Simulation summary

compound	space group	case	functional	result
SrGaN	Cmcm	-	DFT-r2SCAN	energy of formation -0.72 eV per atom
LiPbSb	P4_2/mmc, No. 131	-	DFT-r2SCAN	energy above competing phases 103 meV/atom; states at Fermi level 0.04 per eV per atom
K2BeSe2	Ibam	-	r2SCAN+rVV10	volume 26.2 Å³ per atom
Ge5Te2	P-4m2	-	r2SCAN+rVV10	net moment 0.00 μB per atom
Pd2InSn	Fm-3m, No. 225	-	DFT-r2SCAN	energy of formation -0.44 eV per atom
NaLi2PdH3	P4/mmm, No. 123	-	DFT-r2SCAN	net moment 0.00 μB per atom
TiNiB	Cmcm	-	r2SCAN, from the Fermi surface	mean plasma frequency 4.35 eV
NaHfZrN3	C2/m, No. 12	-	DFT-r2SCAN	electronic permittivity 8.69; lowest optical vibration -121 cm⁻¹; highest vibration at Γ, with the longitudinal shift 653 cm⁻¹; largest principal Born charge of Zr 9.83 e; largest principal refractive index 3.00
LuTiNbO6	P3, No. 143	-	DFT-r2SCAN	calculated band gap 3.78 eV
BaO	F-43m, No. 216	-	r2SCAN, averaged at 300 K	mean hole mass 2.37 mₑ
Sc2B2S	P-6m2, No. 187	-	DFT-r2SCAN	net moment 0.00 μB per atom
PbTiS3	P2_1/c, No. 14	-	DFT-r2SCAN	energy of formation -1.15 eV per atom
Zr2PbC	P63/mmc	-	DFT-r2SCAN	calculated band gap 0.00 eV
Ra2LaSbO6	Fm-3m	-	DFT-r2SCAN	volume 16.7 Å³ per atom
SnS2	C2/m, No. 12	-	a calculation of effective masses (r2SCAN on HSE06+D3's structure, without spin-orbit coupling)	mean hole mass 1.33 mₑ; density-of-states mass of the electrons 0.80 mₑ; electron mass in the lightest direction 0.27 mₑ; electron mass in the heaviest direction 1.01 mₑ; electrons' distance to the next band at their edge 1.17 eV; density-of-states mass of the holes 3.20 mₑ
KMo2S4	C2/m	-	DFT-r2SCAN	density 4.02 g/cm³; energy above competing phases 13 meV/atom; cohesive energy 4.48 eV/atom; states at Fermi level 0.16 per eV per atom
RhHgCd	P4/mmm, No. 123	-	phonons alone in PBEsol, at 300 K	mean free path of electrons at 300 K 26.6 nm
PdBiPo	P213	-	r2SCAN+rVV10	density 11.09 g/cm³; energy above competing phases -10 meV/atom; cohesive energy 3.41 eV/atom; states at Fermi level 0.45 per eV per atom
NbPSe	Immm, No. 71	-	DFT-r2SCAN	resistivity at 300 K 56.4 μΩ cm
ZnBeI4	I-4, No. 82	temperature: 300, bands: hse06, carriers: holes, doping: 19	phonons at Γ and the response to a field (r2SCAN+rVV10)	static permittivity, as AMSET was given it 5.9; polar phonon's effective energy 24 meV
Mg2CdZn3	P6_3/mmc, No. 194	-	DFT-r2SCAN	width of the hyperbolic range of photon energy 0.00 eV; chroma C* 1; lightness L* 92; redness a* 0.00; yellowness b* -1; least plasma energy over polarisations 5.36 eV
Mg2In	I4/mmm, No. 139	-	DFT-PBEsol	volume 22.6 Å³ per atom
ordered Na0.5Li0.5BaSb	Pmmn, No. 59	-	DFT-PBE	energy of formation -0.90 eV per atom
LiMgZnAl	F-43m, No. 216	without spin polarization	DFT-r2SCAN	energy of formation -0.12 eV per atom
Hg3(SO4)S2	R3m, No. 160	-	rev-vdW-DF2	calculated least direct gap 1.80 eV
HgPt4S5	C2/c, No. 15	-	r2SCAN+rVV10	density 9.91 g/cm³; energy above competing phases 22 meV/atom; cohesive energy 4.51 eV/atom
Ca7Tl2N2Te	Cmmm, No. 65	-	r2SCAN+rVV10	energy of formation -1.01 eV per atom
RbMg4PbBi2	P4/mmm, No. 123	-	r2SCAN+rVV10	highest vibration at Γ, without the longitudinal shift 247 cm⁻¹; lowest optical vibration 39 cm⁻¹; frequency of Rb in step with its own copies 64 cm⁻¹
CsSnBr2F	Cmcm, No. 63	-	DFT-r2SCAN	net moment 0.00 μB per atom
ThZr(CN2)N2	P-3m1, No. 164	-	DFT-HSE06	calculated least direct gap 2.99 eV
Bi3InS6	R3m, No. 160	-	DFT-HSE06	calculated band gap 1.46 eV
beta-LiGaO2	-	-	DD-RSH-CAM with spin-orbit coupling	calculated excess of the least direct gap over the band gap by DD-RSH-CAM 0.00 eV